First-principles data

Ta3W2C5 [Immm], (010) surface, 8.8 Å film / DFT-PBEsol / DOS within ~0.2 eV of EF 0.419 states/eV per atom